DFT results

Formula & Space group & Method & Remark & Result \\
\hline
TiMnRh$_{2}$ & P4/mmm & PET-OMat-S (machine-learned potential) & not the ground state & elastic constant C$_{44}$ 94.36 GPa; Voigt-Reuss-Hill Poisson ratio ν$_{VRH}$ 0.302; polycrystalline longitudinal elastic wave velocity v$_{l}$ 5.172 km s⁻¹; polycrystalline transverse sound velocity 2.755 km s⁻¹; θ$_{D}$^el 376.8 K \\
NbRu$_{4}$Ge$_{3}$ & Pmmm & v2-sregTM & - & D(E) averaged from about 0.2 eV below to about 0.2 eV above E$_{F}$ 0.386 states/eV per atom \\